First-principles data

Crystal & Case & Functional & Remark & Ground-state IAO charge of Se [e] \\
\hline
monolayer WSe$_2$ capped with amorphous HfO$_2$ & Se atom (bonded to 3 W at 2.49 to 2.54 Å; 3.1 Å from the defect's centre; 1.7 Å into the monolayer WSe2 from the interface) at a Se vacancy (charge 0; 1.6 Å into the monolayer WSe2 from the interface) in a stack & HSE06 on HSE06+D3(BJ) geometries & one small model of the interface & -0.12 \\